Crystal  Symmetry  System  Method  Remark  Result
monoclinic ZrO2  P2_1/c, #14  N–Si complex (NO–SiZr), charge 0, spin 1/2, on the O site with 4 Zr at a mean 2.21 Å, about C1 symmetry, nucleus: Zr with 6 O at 2.00 to 2.27 Å and 1 N at 2.86 Å, 2.86 Å from the atom with the most spin  HSE06 hybrid DFT  this charge is never the stable one  CQ(⁹¹Zr) -55.4 MHz; nuclear quadrupole coupling asymmetry η 0.22; ∫(ρ↑ − ρ↓) dV over the atom's Voronoi cell 0.004 electrons; l = 1 component of the spin population in the atom's PAW sphere 0.001 electrons
α-quartz SiO2  P3221  Sn on Si's site next to Zr on Si's site, charge +1, spin 1/2, about C1 symmetry, nucleus: Zr with 6 O at 1.89 to 2.74 Å, part of the defect, 2.33 Å from the atom with the most spin  HSE06 hybrid DFT  -  CQ(⁹¹Zr) -70.8 MHz; nuclear quadrupole coupling asymmetry η 0.51; ∫(ρ↑ − ρ↓) dV over the atom's Voronoi cell -0.013 electrons; s-orbital spin population in the atom's PAW sphere -0.002 electrons; d-orbital spin population in the atom's PAW sphere -0.009 electrons
monoclinic HfO2  P21/c  Sn on Hf's site next to Zr on Hf's site, charge -1, spin 1/2, about C1 symmetry, nucleus: Zr with 7 O at 2.02 to 2.27 Å, part of the defect, 3.87 Å from the atom with the most spin  r²SCAN on HSE06 geometries  this charge is never the stable one  CQ(⁹¹Zr) -26.6 MHz; ∫(ρ↑ − ρ↓) dV over the atom's Voronoi cell 0.021 electrons
α-Al2O3  R-3c  N on O's site next to Zr on Al's site, charge +1, spin 1/2, about C1 symmetry, nucleus: Zr with 5 O at 1.97 to 2.17 Å and 1 N at 2.18 Å, part of the defect, 2.18 Å from the atom with the most spin  PBEsol on HSE06 geometries  -  CQ(⁹¹Zr) -38.8 MHz; ∫(ρ↑ − ρ↓) dV over the atom's Voronoi cell 0.016 electrons
HfZrO4  Pc, #7  W–vacancy complex (WHf–VHf), polar orthorhombic phase, Hf and Zr in alternate (001) planes, charge -1, spin 1/2, about C1 symmetry, nucleus: Zr with 7 O at 2.03 to 2.30 Å, 4.17 Å from the atom with the most spin  PBEsol on HSE06 geometries  this charge is never the stable one  CQ(⁹¹Zr) 23.1 MHz; ∫(ρ↑ − ρ↓) dV over the atom's Voronoi cell 0.009 electrons
zircon-type ZrSiO4  -  vacancy–H complex (V_O–H_i), charge 0, spin 1/2, about Cs symmetry, nucleus: Zr with 7 O at 2.09 to 2.30 Å and 1 H at 2.36 Å, 3.76 Å from the atom with the most spin  PBEsol on HSE06 geometries  not checked against measurements; this charge is never the stable one  CQ(⁹¹Zr) -37.8 MHz